baddeleyite-type hafnium(IV) oxide, complex formed by a silicon dopant on a hafnium site and a tantalum dopant on a hafnium site, ground-state configuration in each charge state by hybrid DFT (HSE06) (remark: the supercell may bias an open shell's anisotropy; its two charges lie on unlike sites or axes; a charge isn't stable at this strain; not checked against measurements) -> defect level E(+1/0) − E_v, (001) biaxial strain of +2% 4.641 eV